Simulation summary

Task: estimate the RPBE-D3(0) on r2SCAN+rVV10 geometries result for one O2 molecule on free-standing monolayer 1H-WSe2 with two Se vacancies, one in each face and as close as they can be (remark: r2SCAN+rVV10 missed its lab check on the few such cases measured; one such state, which may not be the lowest).
Answer: energy relative to the free gas (dissociated and chemisorbed) -7.89 eV

Q: What does rev-vdW-DF2 give for the reaction Ru(Me-amd)2(CO)* → Ru(Me-amd)(CO)* + Me-amd* on Ru/Si-terminated CsCl-type RuSi(110) (Me-amd: N,N'-dimethylacetamidinate) (remark: this method missed its lab check)?
A: The activation barrier relative to the adsorbed reactant is 0.62 eV.

Task: estimate the PBEsol + a wind-force scattering model result for the jump of one solute Ga atom into a neighboring Ru vacancy in hexagonal Ru (P63/mmc) (migration path of 2.7 Å, initial-to-final site vector (1, 1, 0) in crystal coordinates) (remark: the same calculation in r2SCAN missed its lab check; its sign is often wrong in transition metals).
Answer: electron-wind parameter K = ρZ_wind for I ∥ jump vector, counted negative when the wind drives the atom along the electron flow 61 μΩ-cm

Q: What does RPBE ΔSCF on r2SCAN+rVV10 geometries give for an O atom (in C5MoO5; bonded to C; one of 5 alike) of the adsorbed product of the step Mo(CO)6 → Mo(CO)5* + CO* on clean Al(111) surface (θ = 0.91 nm⁻²) (remark: not checked against measurements; the product may have lower forms)?
A: The core-level shift (CLS) of O 1s, after addition of the surface's pre-adsorption work function, with respect to O bound to C in the free hexacarbonylmolybdenum(0) molecule is -2.93 eV.

Task: estimate the HSE06 hybrid DFT result for one N atom replacing one O atom in amorphous In-Ga-Zn oxide (In:Ga:Zn atomic ratio 3:1:2) (avg. over sites) (remark: a learned potential made the glass; not checked against measurements, and a related check on crystals missed; a single hole may be bound too weakly).
Answer: U_eff -0.08 eV

Task: estimate the DFT-LDA result for polar orthorhombic (Pca21) Hf0.5Zr0.5O2 ((101) film at -1% biaxial strain, one quasi-random Hf16Zr16O64 cell) (remark: not checked against measurements).
Answer: mean static relative permittivity at constant strain 22.1, out-of-plane static dielectric constant at fixed strain 21.8, orientationally averaged ε∞ 5.34, static k value along the long a-axis at fixed strain 19.8, ε22^S (static) 23.8 and static dielectric tensor component ε33 at fixed strain, with 3 along the polar axis c 22.7

Q: What does HSE06 hybrid DFT give for Cr in an interstitial position in beta-Ga2O3 (Δμi = 0 for all elements, relative to the elemental phases) (remark: a lower state may be missing; a hybrid suits this metal reservoir poorly; not checked against measurements)?
A: The midgap formation energy is -0.85 eV, the favoured charge state with the Fermi energy at the middle of the band gap is 3 e, the formation energy at the VBM for charge state +4 is -8.08 eV, the formation energy at the VBM for charge state +3 is -7.19 eV, the formation energy at the VBM for charge state +2 is -3.63 eV and the formation energy at the VBM for charge state +1 is 0.18 eV.

Task: estimate the HSE06-D3//r2SCAN+rVV10 result for InMe3 adsorbed on hydroxylated bixbyite In2O3(111), with 3.4 bridging OH per nm² (coverage 0.56 per nm², intact) (remark: not checked against measurements; at best metastable, as a reacted form is lower in r2SCAN+rVV10).
Answer: binding energy to the surface (negative if bound) -1.59 eV

Q: What does HSE06-D3(BJ)//r2SCAN+rVV10 give for acetylacetone (enol) adsorbed on Cu2O(100) with 5.6 bridging OH per nm² (a model of copper's native oxide) (1.43 nm² cell) (remark: not checked against measurements)?
A: The adsorption energy for molecular (undissociated) adsorption, negative if favourable is -0.91 eV.

Q: What does CCSD(T)//PBE0-D3(BJ) give for the gas-phase reaction BMe2(NiPr2) → BMe2(NHiPr) + propene (remark: not checked against measurements)?
A: The ΔH_298K for the reaction is 50.0 kJ/mol.

Q: What does rev-vdW-DF2 give for MoON on Mo/N-terminated β-Mo2N(001) (remark: this method missed its lab check)?
A: The energy of formation from Mo(s), NH3(g), H2O(g) and H2(g) is -0.38 eV.

Task: estimate the r2SCAN+rVV10 with PBEsol's Born charges and ε∞ result for a (001)-oriented TiO2/HfO2 superlattice in the rutile structure (3 and 3 cation planes in turn, stress-free, space group Pm, the ideal rutile cell's axes a ≤ b, single domain at 0 K and fixed strain) (remark: this method missed its lab check; functionals give different space groups; the cell is polar, so this may be a frozen ferroelectric's response; undoped rutile TiO2 comes out much too soft).
Answer: lowest eigenvalue of ε(0) 59.1, intermediate principal value of the static permittivity tensor 63.0 and maximum principal static relative permittivity 170

Task: estimate the DD-PBE0 result for one N atom replacing one O atom in amorphous In-Ga-Zn oxide (In:Ga:Zn atomic ratio 1:1:2) (O site with Ga–O = 1.88 Å and Zn–O = 2.02, 2.07, 2.08 Å before defect formation) (remark: a learned potential made the glass; not checked against measurements, and a related check on crystals missed; a single hole may be bound too weakly; one site in one model; may include the glass's own relaxation; includes a lasting rearrangement of the glass).
Answer: U_eff -0.02 eV

Q: What does LAK on r2SCAN geometries give for an O atom (bonded to 2 In and 1 Zn; 3.06 Å from the defect) at an O vacancy (charge +2; the missing O was bonded to 1 In, 1 Ga and 1 Zn; nearest metals Ga at 2.2 Å, In at 2.3 Å, Zn at 2.3 Å, Zn at 2.7 Å and Zn at 3.2 Å) in a-InGaZnO4 obtained at a quenching rate of 3 K ps⁻¹ (remark: such values missed their lab check; a learned potential made the glass)?
A: The electric quadrupole coupling constant C_Q of the O-17 nucleus is 4.36 MHz.

Task: estimate the PBEsol (partly with r2SCAN force constants) + T-matrix and Boltzmann transport result for a Ge-for-Ga substitution in zinc blende GaSb (F-43m) (q = +1, no scattering by free electrons or holes) (remark: the same calculation in r2SCAN missed its lab check on dopants that give free carriers; the defect's scattering is probably a little low; the change in the bonds probably reaches beyond the atoms calculated; the host's gap nearly or wholly closes in this functional).
Answer: lattice thermal conductivity (LTC) with 1 × 10^17 defects/cm^3 at T = 300 K 29.9 W/m·K, κph (T = 300 K, n_def = 1 × 10¹⁸ cm⁻³) 29.9 W/m·K, κ_lat(300 K) at a defect concentration of 1×10¹⁹ cm⁻³ 29.7 W/m·K, phonon thermal conductivity at 300 K and a defect density of 1 × 10²⁰ cm⁻³ 28.1 W/m·K and lattice thermal conductivity at 300 K for a defect concentration of 1 × 10²¹ cm⁻³ 21.0 W/m·K

Task: estimate the HSE06 hybrid DFT result for an O atom (bonded to 3 Si at 1.80 to 1.86 Å; 4.7 Å from the defect's centre; 4.7 Å into the amorphous SiO2 from the interface) at an O vacancy (charge +2; 4.6 Å into the amorphous SiO2 from the interface) in a stack of orthorhombic Hf0.5Zr0.5O2(100) on amorphous SiO2 (remark: one small model of the interface; the alloy is an ordered stand-in; atoms move off their sites).
Answer: O IAO charge (ground state) -0.84 e

Task: estimate the r2SCAN+rVV10//rev-vdW-DF2 result for the reaction MoO2I2(g) + 2 NH3(g) → Mo(s) + N2(g) + 2 H2O(g) + 2 HI(g) (remark: this method missed its lab check, putting depositions too far uphill).
Answer: reaction energy (electronic) 2.40 eV, Gibbs reaction energy at 200 °C, all gases at 1 bar each 0.86 eV, Gibbs reaction energy at 300 °C, all gases at 1 bar each 0.60 eV and Gibbs reaction energy at 400 °C, all gases at 1 bar each 0.34 eV

Q: What does LAK + Boltzmann transport give for fcc Ir(111) with one surface Ir vacancy per cell (in-plane cell area 102 Å²) (remark: the same calculation in r2SCAN missed its lab check)?
A: The fraction of drift momentum lost in surface scattering, 1 - p (0 if specular) is 0.686, the resistivity size-effect coefficient per surface, Δρ × t, thick-film limit is 4.06 μΩ cm nm, the σd (diffuse scattering, per defect) is 21.3 Å² and the increase in ρt over the clean surface, normalized to 1 defect per nm² is 1.26 μΩ cm nm.

Q: What does CCSD(T)//ωB97X-D3(BJ) give for gaseous [LiF]2 (name: lithium fluoride dimer) (remark: not checked against measurements)?
A: The first vertical ionization energy is 12.52 eV and the adiabatic IE is 10.72 eV.

Q: What does scalar-relativistic MP2 give for an isolated neutral Mn–As atom pair (lowest-energy state found, with respect to the isolated atoms) (remark: not checked against measurements)?
A: The E_int at R = 0.9 Å is 170.0 eV, the E_int at R = 1.3 Å is 27.70 eV, the E_int at R = 1.4 Å is 17.54 eV, the E_int at R = 1.5 Å is 10.91 eV, the E_int at R = 1.6 Å is 7.287 eV and the E_int at R = 1.8 Å is 2.908 eV.

Task: estimate the LAK on r2SCAN geometries result for a Ga atom (neighbours O at 1.84, 1.92, 1.98 and 2.12 Å; nearest metal Zn at 2.67 Å; 1.59 Å from the defect) at an O vacancy (charge +1; the missing O was bonded to 1 Ga and 2 Zn; nearest metals Ga at 1.6 Å, Zn at 1.6 Å, Zn at 2.5 Å, Ga at 3.3 Å and Ga at 3.3 Å) in amorphous Ga-Zn oxide (Ga:Zn = 1:1) (remark: not checked against measurements; a learned potential made the glass; the isotropic part lacks core polarization; this form is never the stable one in HSE06).
Answer: ⁶⁹Ga isotropic hyperfine coupling constant 1267 MHz, smallest-magnitude ⁶⁹Ga A-tensor principal value 1217 MHz, principal ⁶⁹Ga HFCC (middle in magnitude) 1219 MHz and ⁶⁹Ga hyperfine principal value (largest in magnitude) 1366 MHz

Q: What does DD-RSH-CAM give for a Be-for-Ta substitution in B-Ta2O5 (C2/c) (remark: this charge state isn't settled)?
A: The closest beryllium–oxygen distance, charge state +3 is 1.58 Å, the Be off-site displacement, q = +3 is 1.61 Å, the closest beryllium–oxygen distance, charge state +2 is 1.64 Å, the Be off-site displacement, q = +2 is 1.61 Å, the closest beryllium–oxygen distance, charge state 0 is 1.56 Å and the Be off-site displacement, q = 0 is 0.96 Å.

Task: estimate the optB88-vdW//rev-vdW-DF2 result for the reaction CO2* → CO* + O* on Al/Ni-terminated NiAl(110) precovered with 8.5 CO per nm² (surface cell area 0.94 nm²) (remark: the same calculation in rev-vdW-DF2 missed its lab check on clean surfaces' barriers; the surface itself rearranges).
Answer: activation barrier relative to the adsorbed reactant 0.86 eV, reverse reaction barrier with respect to separately adsorbed products 1.33 eV and transition-state energy referenced to the vapor-phase reactant 0.58 eV

Q: What does B2GP-PLYP-D3(BJ)//ωB97X-D3(BJ) give for the gas-phase dissociative electron attachment e⁻ + SnCl3(NEt2) → SnCl2(NEt2)⁻ + Cl (remark: not checked against measurements)?
A: The thermochemical onset at 0 K is 0.19 eV.